Computed values

Within PBE, the point defect Li_i^{×} in As2CaIn2 (No. 194) (30-atom host supercell) is found to have a largest shift of a host atom of 0.101 Å.
Within PBE+D3(BJ), the point defect H_i^{×} in Hf2SSeTe2 (No. 156) (24-atom host supercell) is found to have a largest shift of a host atom of 0.147 Å.
The point defect Ti_i^{×} in BaO3Ti (No. 20) (30-atom host supercell) was studied in PBEsol, where its largest shift of a host atom equals 0.871 Å.
Within PBE, a neutral H interstitial in willemite-II Si3N4 (I-43d) (28-atom cell) is found to have a largest shift of a host atom of 0.091 Å.